{"formula": "La2BiCuS5", "sg": "Pnma", "xc": "r²SCAN", "crystal density [g cm⁻³]": 5.73, "E_hull (compound itself excluded from the hull) [meV atom⁻¹]": -8, "E_coh [eV/atom]": 4.79}
{"formula": "trigonal Hf2N2S (01-13) surface", "sg": "P-3m1, #164", "xc": "r2SCAN+rVV10", "E_surf [J m⁻²]": 1.62}
{"formula": "orthorhombic Ru2Zn2B", "sg": "Cmcm, #63", "xc": "r²SCAN", "volume per atom [Å³ per atom]": 12.3}
{"formula": "orthorhombic TlBaVO4", "sg": "Pnma, #62", "xc": "r2SCAN+rVV10", "magnetization M [Bohr magnetons per atom]": 0.00}